Simulation summary

compound & symmetry & theory & result \\
\hline
Ba3TaBi2As3 & P63/mcm & r²SCAN & crystallographic density D$_x$ 6.89 g/cm3; decomposition energy ΔE$_d$ (compound minus competing phases) 56 meV per atom; E$_{coh}$ 3.96 eV atom⁻¹; electronic density of states at the Fermi level N(E$_F$) 0.85 per eV per atom \\
brownmillerite Sr$_2$In$_2$O$_5$ & - & r²SCAN & crystallographic density D$_x$ 5.73 g/cm3; decomposition energy ΔE$_d$ (compound minus competing phases) 47 meV per atom; E$_{coh}$ 4.87 eV atom⁻¹ \\
Sc$_5$MnSi$_4$ & #12 & PBE & crystallographic density D$_x$ 3.59 g/cm3; decomposition energy ΔE$_d$ (compound minus competing phases) 58 meV per atom; E$_{coh}$ 4.96 eV atom⁻¹; electronic density of states at the Fermi level N(E$_F$) 0.73 per eV per atom \\
CuTiCl6 & P21 & r2SCAN+U & crystallographic density D$_x$ 2.22 g/cm3; decomposition energy ΔE$_d$ (compound minus competing phases) 56 meV per atom \\
LiTaMoO$_6$ & #113 & r²SCAN & crystallographic density D$_x$ 6.17 g/cm3; decomposition energy ΔE$_d$ (compound minus competing phases) 15 meV per atom; E$_{coh}$ 6.14 eV atom⁻¹ \\
LuSbO2S & P2/c & PBE & crystallographic density D$_x$ 6.14 g/cm3; decomposition energy ΔE$_d$ (compound minus competing phases) 14 meV per atom; E$_{coh}$ 5.29 eV atom⁻¹ \\
double perovskite Sr$_2$CoOsO$_6$ & #87 & r²SCAN & crystallographic density D$_x$ 7.14 g/cm3; decomposition energy ΔE$_d$ (compound minus competing phases) -25 meV per atom; E$_{coh}$ 5.45 eV atom⁻¹; electronic density of states at the Fermi level N(E$_F$) 0.21 per eV per atom \\
Rb2(OH)2·H2O & P42cm & r2SCAN+rVV10 & crystallographic density D$_x$ 2.54 g/cm3; E$_{coh}$ 3.46 eV atom⁻¹ \\